At the PBE level, a substitutional nickel impurity at the zinc site (Ni(Zn)) (site 1 of 2) in ZnMgO2 (R3m) (1 in every 8 substituted) shows a net spin moment of the cell of 2.029 μB and a largest spin moment on one atom of 1.552 μB.

At the PBE level, the (001) surface of TiCoSi (Pnma) (3.4 Å film) shows a mean distance to the nearest neighbour of 2.344 Å, a distance between the film's outermost nuclei of 2.030 Å and a shortest distance between two atoms of 2.228 Å.

According to PBEsol, Ge substituting for In (site 1 of 2) in ScIn2AlO6 (R3) (25% Ge) has a net spin moment of the cell of 0.906 μB and a largest spin moment on one atom of 0.161 μB.

According to PET-OMat-S (machine-learned potential), the CrMoSi2 (001) surface (P21) (9.4 Å slab) has a surface energy of 2.1 J/m².

According to HSEsol, the NbTaP2 (010) surface (Pc) (4.7 Å slab) has a work function of 4.7 eV.

According to PBEsol, Na3ICl2 (C2/c) has a density of 2.885 g/cm³, a mean distance to the nearest neighbour of 2.823 Å, a lattice constant a of 7.208 Å, a lattice constant b of 12.54 Å, a lattice constant c of 7.196 Å and a β of the conventional cell of 109.1 °.

According to r2SCAN, PbCsI2Br perovskite (P4/mmm) has a mean electron effective mass of 0.18 electron masses.

According to PET-MAD-S 1.6 (machine-learned potential), the (11-20) surface of NbWCN (P3m1) (4.4 Å film) has a surface energy of 3.3 J/m².